Simulation summary

* bare, unpassivated (100) MgO, Cl atom (bonded to Mg of the surface) of the adsorbed product of the step TiCl4 → TiCl3* + Cl*, adsorbate coverage of 0.71 per nm²: r²SCAN+rVV10 (remark: the product may have lower forms) bond length Cl-Mg (to the surface) 2.30 Å, height above the adsorbate-free surface's top heavy atom 2.7 Å